First-principles data

At the DFT (PBEsol) level, Cs2Pd2PtSe4 (space group Fmmm) (-0.75% biaxial strain in the (010) plane) (remark: doubtful) shows a static relative permittivity of 10.5.
At the HSE06 hybrid DFT level, Ir3CuAl4 (space group P4/mmm) shows an elastic modulus C33 of 291.6 GPa, an elastic modulus C44 of 136.4 GPa, a νH of 0.264, a longitudinal wave velocity of the polycrystalline aggregate of 5.617 km s⁻¹, a polycrystalline shear wave velocity of 3.180 km s⁻¹ and a Debye temperature from elastic wave velocities of 445.0 K.
According to HSE06 hybrid DFT, Tl2Ga2AlN5 (space group R3m) has an effective mass of electrons of 0.07 m₀.
At the r2SCAN meta-GGA level, ordered CaS0.5Se0.5 (space group R-3m) (under biaxial strain of +1.5% in the (0001) plane) shows a lowest optical phonon frequency at Γ (imaginary shown as negative) of 147.0 cm-1, a κl,avg (300 K) of 8.561 W/mK, a κL perpendicular to c at room temperature of 8.596 W/mK, a κL along the c axis at room temperature of 8.491 W/mK and an orientation-averaged phonon thermal conductivity at room temperature for isotopically pure material of 9.035 W/mK.